First-principles data

[r2SCAN+rVV10] KNbS₂ (potassium niobium sulfide) in P6₃/mmc: density = 4.09 g/cm³, energy above competing phases = 5 meV/atom, cohesive energy = 4.88 eV/atom
[r2SCAN] RbLa₂CuTe₄ (rubidium lanthanum copper telluride) in Cmcm: density = 5.43 g/cm³, energy above competing phases = 8 meV/atom, cohesive energy = 4.18 eV/atom
[PBEsol] L12 Cu₃Al in Pm-3m: formation energy = -0.2 eV/atom [measured: Cu3Al (phase not stated): formation enthalpy = -16.8 kcal/mol (298 K)]
[r2SCAN+rVV10] NaCaNbS₄ (sodium calcium niobium sulfide) in Pnma: magnetic moment = 0.0 μB/atom